DFT results

SG4 gives InAl₂NP₂ [Imm2] (remark: doubtful) a directional harmonic mean hole mass ⟨1/mh*⟩⁻¹ of 0.532 m_0.